BaMgTaN3 in No. 63
functional: r2SCAN
V/N: 15 A^3/atom

ZrRuTe in No. 216, (110)-oriented surface
functional: r2SCAN+rVV10
IP: 3.9 eV

RaIrAl4 in No. 51, (001)-oriented surface
functional: r2SCAN
surface energy γ: 0.7 J m⁻²

Mg4Rh6PtAs6 in No. 229
functional: r2SCAN
density: 8.42 g/cc
decomposition energy ΔE_d (compound minus competing phases): 38 meV atom⁻¹
cohesive energy E_c: 4.33 eV/atom
density of states at the Fermi level: 0.33 per eV per atom

ordered Mg0.7Zn0.3O in No. 65
functional: a search for surface states (r2SCAN)
remark: may differ on a face or cut of like energy
surface band gap (semilocal DFT): 2.25 eV

LaFe2Si2 in I4/mmm, (001) surface
functional: RPBE
ΔE_H (RPBE): -0.19 eV
ΔE_ads(CH3) at the RPBE level: 0.67 eV
difference in adsorption energy (H minus CH3) calculated with the RPBE functional: -0.85 eV

HgC8F15 in No. 2
functional: HSE06
computed E_gap with SO coupling: 5.17 eV

cesium-intercalated graphite (CsC8) in No. 180, (0001)-oriented surface
functional: r2SCAN
surface energy γ: 0.2 J m⁻²

ScIn3P4 in P63mc
functional: G0W0 with spin-orbit coupling
computed band gap: 2.4 eV

NaNbS6 in No. 9
functional: r2SCAN+rVV10
shear modulus of elasticity: 13 GPa
tensile modulus: 33 GPa

ZnNi2O3(O2) in C2/m
functional: r2SCAN
shear modulus of elasticity: 31 GPa
tensile modulus: 84 GPa

Co4IrPt4 in No. 12
functional: r2SCAN
density: 16.46 g/cc
decomposition energy ΔE_d (compound minus competing phases): 84 meV atom⁻¹
cohesive energy E_c: 5.46 eV/atom
density of states at the Fermi level: 0.77 per eV per atom